Simulation summary

* La6SbBi5 (C2/m, #12): r2SCAN meta-GGA lattice constant a 8.138 Å, lattice constant b 14.10 Å, lattice constant c 8.136 Å
* gadolinium digermanate (P1, #1), Si on the Ge site (SiGe) (site 4 of 4), substituted fraction x = 1/8: DFT (PBEsol) lattice constant a 6.799 Å, lattice constant b 6.751 Å, lattice constant c 6.895 Å, mean distance from the doped site to its 4 nearest neighbours 1.643 Å, change in volume per atom -0.227 %
* CaNi4Sn6 (I-42m): r2SCAN meta-GGA lattice constant a 6.746 Å, lattice constant c 9.412 Å, density 7.653 g/cm³, mean distance to the nearest neighbour 2.592 Å, shortest distance between two atoms 2.506 Å
* LiMgFeO3 (C2), Co substituting for Fe, 1 in 8: r2SCAN meta-GGA lattice constant a 5.029 Å, lattice constant b 8.943 Å, lattice constant c 2.962 Å, mean distance from the doped site to its 6 nearest neighbours 2.036 Å, change in volume per atom -0.262 %
* InSnCrF6 (P3, #143): rev-vdW-DF2 lattice constant a 5.771 Å, lattice constant c 4.983 Å, density 4.616 g/cm³, mean distance to the nearest neighbour 2.033 Å, mean spacing of the layers 4.983 Å
* WO3 (Pbcn), Ti substituting for W, 1 in 8: DFT (PBEsol) lattice constant a 7.618 Å, lattice constant b 7.603 Å, lattice constant c 7.662 Å, mean distance from the doped site to its 6 nearest neighbours 1.950 Å, change in volume per atom 1.324 %
* VMnGaC (P-3m1): r2SCAN meta-GGA lattice constant a 2.903 Å, lattice constant c 12.66 Å
* Fe3Ni (R-3m, #166): r2SCAN meta-GGA lattice constant a 8.041 Å, lattice constant c 2.467 Å, density 8.157 g/cm³, mean distance to the nearest neighbour 2.463 Å, shortest distance between two atoms 2.463 Å
* Hf4Co7Ge6 (Im-3m, #229), Sn on the Co site (SnCo) (6-fold site), substituted fraction x = 1/14: r2SCAN meta-GGA lattice constant a 7.888 Å, mean distance from the doped site to its 6 nearest neighbours 2.671 Å, change in volume per atom 4.240 %
* MgZn5O6 (Pm, #6): r2SCAN meta-GGA lattice constant a 5.569 Å, lattice constant b 3.225 Å, lattice constant c 7.882 Å
* Sc2Au3In (P-3m1, #164): r2SCAN meta-GGA lattice constant a 4.760 Å, lattice constant c 11.82 Å, density 11.39 g/cm³, mean distance to the nearest neighbour 2.858 Å, shortest distance between two atoms 2.803 Å
* ordered Pt3Ge1.5Si0.5 (C2/m, #12), Au on the Pt site (AuPt) (next to 3 Ge, 5 Pt and 2 Si), substituted fraction x = 1/18: r2SCAN meta-GGA lattice constant a 12.40 Å, lattice constant b 3.373 Å, lattice constant c 7.629 Å, mean distance from the doped site to its 10 nearest neighbours 2.771 Å, change in volume per atom 0.784 %